| compound | symmetry | theory | average volume per atom [Å3/atom] |
|---|---|---|---|
| Ba3Sr3Sb2N2 | P63/mmc, #194 | r2SCAN+rVV10 | 30 |